Simulation summary

According to HSE, Ni8P (101) [I4/mmm] (9.4 Å thin film) (remark: doubtful: the cells may be in different spin or electronic states, so their differences needn't come from the stated change) has a magnetic moment of 0.7 μB/atom. At the vdW-DF2 level, Ti2IrO5 [C2/m] shows a magnetic moment of 0.1 μB/atom. At the r²SCAN level, Fe4Pd5 (110) [I4/mmm] (11.3 Å thin film) shows a magnetic moment of 1.6 μB/atom. According to HISS, Sc6IrO12 [R-3] has a magnetic moment of 0.2 μB/atom.